Calculated properties

## amorphous In-Zn oxide (In:Zn = 2:1), In atom (neighbours O at 2.12, 2.20, 2.22, 2.26 and 2.44 Å; H at 1.81 Å; nearest metal Zn at 3.19 Å; 1.8 Å from the defect) at interstitial H (charge -1; as H on metal; nearest metals In at 1.8 Å, Zn at 2.2 Å, Zn at 2.5 Å, In at 2.7 Å and In at 3.0 Å)
LAK on r2SCAN geometries results
remark: such values missed their lab check, which had only other elements; a learned potential made the glass; usually not the lowest form at this charge; includes a lasting rearrangement of the glass
¹¹⁵In quadrupole coupling C_Q (eQV_zz/h): -307 MHz
EFG asymmetry parameter η: 0.60